DFT results

Calculations on MnCrTi3(PO4)6 in P1 with r2SCAN+U yield an elastic modulus c<sub>44</sub> of 44.9 GPa, an elastic modulus c<sub>55</sub> of 55.1 GPa, an elastic modulus c<sub>66</sub> of 50.3 GPa, an elastic modulus c<sub>14</sub> of 3.7 GPa, an elastic modulus c<sub>15</sub> of 0.5 GPa and an elastic modulus c<sub>16</sub> of -8.8 GPa.

With r2SCAN+rVV10, we obtain for Cs2GeSe4 in C2/m an elastic modulus c<sub>46</sub> of -0.9 GPa.

With r2SCAN+rVV10, we obtain for monoclinic GaBa<sub>2</sub>LiS<sub>4</sub> in P2<sub>1</sub>/m, No. 11 an elastic modulus c<sub>46</sub> of -3.8 GPa.

With DFT (r2SCAN), we obtain for orthorhombic Pb<sub>3</sub>Li<sub>14</sub>Rb<sub>2</sub>O<sub>14</sub> in Immm, No. 71 an elastic modulus c<sub>11</sub> of 170 GPa, an elastic modulus c<sub>12</sub> of 51.4 GPa, an elastic modulus c<sub>13</sub> of 59.8 GPa, an elastic modulus c<sub>22</sub> of 125 GPa, an elastic modulus c<sub>23</sub> of 40.1 GPa and an elastic modulus c<sub>33</sub> of 136 GPa.

Calculations on Mg14SnSb in P-6m2 with DFT (r2SCAN) yield an elastic modulus c<sub>11</sub> of 74.2 GPa, an elastic modulus c<sub>12</sub> of 33.7 GPa, an elastic modulus c<sub>13</sub> of 22.8 GPa, an elastic modulus c<sub>33</sub> of 81.6 GPa and an elastic modulus c<sub>44</sub> of 15.1 GPa.

Calculations on rhombohedral Al<sub>4</sub>CdAs<sub>4</sub>S in R3m, No. 160 with DFT (r2SCAN) yield an elastic modulus c<sub>11</sub> of 131 GPa, an elastic modulus c<sub>12</sub> of 45.6 GPa, an elastic modulus c<sub>13</sub> of 38.9 GPa, an elastic modulus c<sub>33</sub> of 145 GPa, an elastic modulus c<sub>44</sub> of 32.1 GPa and an elastic modulus c<sub>14</sub> of -11.3 GPa.

With DFT (r2SCAN), we obtain for orthorhombic RhTiZrHf in Imm2, No. 44 an elastic modulus c<sub>11</sub> of 186 GPa, an elastic modulus c<sub>12</sub> of 110 GPa, an elastic modulus c<sub>13</sub> of 96.2 GPa, an elastic modulus c<sub>22</sub> of 201 GPa, an elastic modulus c<sub>23</sub> of 104 GPa and an elastic modulus c<sub>33</sub> of 194 GPa.

Calculations on monoclinic PtPd<sub>4</sub>Co in C2/m, No. 12 with DFT (r2SCAN) yield an elastic modulus c<sub>46</sub> of -25.5 GPa.

With DFT (r2SCAN), we obtain for tetragonal InGd in P4/mmm, No. 123 an elastic modulus c<sub>11</sub> of 63.3 GPa, an elastic modulus c<sub>12</sub> of 55.6 GPa, an elastic modulus c<sub>13</sub> of 50.2 GPa, an elastic modulus c<sub>33</sub> of 88.4 GPa, an elastic modulus c<sub>44</sub> of 50.9 GPa and an elastic modulus c<sub>66</sub> of 39.6 GPa.

With r2SCAN+rVV10, we obtain for monoclinic C<sub>10</sub>H<sub>5</sub>Ag<sub>2</sub>N<sub>3</sub>O<sub>4</sub> in Cc, No. 9 an elastic modulus c<sub>11</sub> of 67.8 GPa, an elastic modulus c<sub>12</sub> of 22.9 GPa, an elastic modulus c<sub>13</sub> of 47.9 GPa, an elastic modulus c<sub>22</sub> of 35.8 GPa, an elastic modulus c<sub>23</sub> of 21.2 GPa and an elastic modulus c<sub>33</sub> of 41.3 GPa.

Calculations on orthorhombic RhSrGe<sub>2</sub> in Cmcm, No. 63 with DFT (r2SCAN) yield an elastic modulus c<sub>44</sub> of 39.4 GPa, an elastic modulus c<sub>55</sub> of 23.6 GPa and an elastic modulus c<sub>66</sub> of 29.3 GPa.

Calculations on monoclinic Ta<sub>4</sub>Ti<sub>4</sub>Ba<sub>3</sub>O<sub>21</sub> in C2/c, No. 15 with DFT (r2SCAN) yield an elastic modulus c<sub>11</sub> of 290 GPa, an elastic modulus c<sub>12</sub> of 90.1 GPa, an elastic modulus c<sub>13</sub> of 91.8 GPa, an elastic modulus c<sub>22</sub> of 289 GPa, an elastic modulus c<sub>23</sub> of 96.8 GPa and an elastic modulus c<sub>33</sub> of 237 GPa.

With DFT (r2SCAN), we obtain for Y3Sc2Sn3 in P63/mcm an elastic modulus c<sub>11</sub> of 155 GPa, an elastic modulus c<sub>12</sub> of 50.4 GPa, an elastic modulus c<sub>13</sub> of 23.9 GPa, an elastic modulus c<sub>33</sub> of 135 GPa and an elastic modulus c<sub>44</sub> of 45.9 GPa.

Calculations on orthorhombic SnCdAsP in I2<sub>1</sub>2<sub>1</sub>2<sub>1</sub>, No. 24 with r2SCAN+rVV10 yield an elastic modulus c<sub>44</sub> of 39.1 GPa, an elastic modulus c<sub>55</sub> of 38.1 GPa and an elastic modulus c<sub>66</sub> of 37.9 GPa.

Calculations on orthorhombic Al<sub>3</sub>CuIr<sub>2</sub>Zr<sub>2</sub>Hf in Amm2, No. 38 with DFT (r2SCAN) yield an elastic modulus c<sub>11</sub> of 196 GPa, an elastic modulus c<sub>12</sub> of 142 GPa, an elastic modulus c<sub>13</sub> of 139 GPa, an elastic modulus c<sub>22</sub> of 260 GPa, an elastic modulus c<sub>23</sub> of 98.4 GPa and an elastic modulus c<sub>33</sub> of 264 GPa.

Calculations on monoclinic Au<sub>4</sub>Ba<sub>3</sub>Sb<sub>4</sub> in C2/m, No. 12 with r2SCAN+rVV10 yield an elastic modulus c<sub>44</sub> of 23.1 GPa, an elastic modulus c<sub>55</sub> of 24.2 GPa, an elastic modulus c<sub>66</sub> of 29.2 GPa, an elastic modulus c<sub>15</sub> of -2.7 GPa, an elastic modulus c<sub>25</sub> of 9.3 GPa and an elastic modulus c<sub>35</sub> of 1.2 GPa.

With DFT (r2SCAN), we obtain for orthorhombic Ni<sub>2</sub>SrGe in Pmmn, No. 59 an elastic modulus c<sub>11</sub> of 195 GPa, an elastic modulus c<sub>12</sub> of 47.4 GPa, an elastic modulus c<sub>13</sub> of 32.5 GPa, an elastic modulus c<sub>22</sub> of 112 GPa, an elastic modulus c<sub>23</sub> of 47.9 GPa and an elastic modulus c<sub>33</sub> of 106 GPa.

Calculations on Y2CrSbO7 in Imma with r2SCAN+U yield an elastic modulus c<sub>44</sub> of 110 GPa, an elastic modulus c<sub>55</sub> of 109 GPa and an elastic modulus c<sub>66</sub> of 115 GPa.

With r2SCAN+rVV10, we obtain for SrY2Se4 in Pnma an elastic modulus c<sub>11</sub> of 80.5 GPa, an elastic modulus c<sub>12</sub> of 32.7 GPa, an elastic modulus c<sub>13</sub> of 35.8 GPa, an elastic modulus c<sub>22</sub> of 111 GPa, an elastic modulus c<sub>23</sub> of 40.3 GPa and an elastic modulus c<sub>33</sub> of 106 GPa.

Calculations on cubic RhNaFr<sub>2</sub>F<sub>6</sub> in Fm-3m, No. 225 with DFT (r2SCAN) yield an elastic modulus c<sub>11</sub> of 56.8 GPa, an elastic modulus c<sub>12</sub> of 33.1 GPa and an elastic modulus c<sub>44</sub> of 24.3 GPa.

With r2SCAN+rVV10, we obtain for orthorhombic ZnSr<sub>2</sub>P<sub>2</sub> in Cmc2<sub>1</sub>, No. 36 an elastic modulus c<sub>11</sub> of 119 GPa, an elastic modulus c<sub>12</sub> of 36.2 GPa, an elastic modulus c<sub>13</sub> of 31.4 GPa, an elastic modulus c<sub>22</sub> of 65.1 GPa, an elastic modulus c<sub>23</sub> of 42.1 GPa and an elastic modulus c<sub>33</sub> of 73.8 GPa.

With r2SCAN+rVV10, we obtain for orthorhombic InAsSe<sub>3</sub> in Cmc2<sub>1</sub>, No. 36 (remark: elastically unstable) an elastic modulus c<sub>44</sub> of -6.5 GPa, an elastic modulus c<sub>55</sub> of 31.9 GPa and an elastic modulus c<sub>66</sub> of 19.9 GPa.

With r2SCAN+rVV10, we obtain for triclinic C<sub>13</sub>H<sub>7</sub>Cl<sub>3</sub>O<sub>3</sub> in P-1, No. 2 an elastic modulus c<sub>44</sub> of 10.7 GPa, an elastic modulus c<sub>55</sub> of 7.9 GPa, an elastic modulus c<sub>66</sub> of 7.8 GPa, an elastic modulus c<sub>14</sub> of -0.1 GPa, an elastic modulus c<sub>15</sub> of 1.2 GPa and an elastic modulus c<sub>16</sub> of -3.3 GPa.

With DFT (r2SCAN), we obtain for double perovskite TaInCa<sub>2</sub>O<sub>6</sub> an elastic modulus c<sub>11</sub> of 261 GPa, an elastic modulus c<sub>12</sub> of 121 GPa, an elastic modulus c<sub>13</sub> of 101 GPa, an elastic modulus c<sub>22</sub> of 298 GPa, an elastic modulus c<sub>23</sub> of 105 GPa and an elastic modulus c<sub>33</sub> of 273 GPa.